[r²SCAN] Al2RhRu2Ta (P4mm): ρ = 10.49 g/cc, average distance from each atom to its closest neighbor = 2.614 Å, lattice parameter a = 3.085 Å, c-axis length = 8.982 Å, average nearest-neighbor distance at the 14-coordinate Ta site = 2.849 Å
[r²SCAN] CaLi2SSiTe3 (Cm): ρ = 3.851 g/cc, average distance from each atom to its closest neighbor = 2.445 Å, lattice parameter a = 8.699 Å, b-axis lattice constant = 10.13 Å, c-axis length = 6.318 Å, conventional-cell β = 129.7 °